Within DFT-r2SCAN, Br5In2K3 [I4/mmm] is found to have a heat of formation of -1.6 eV/atom.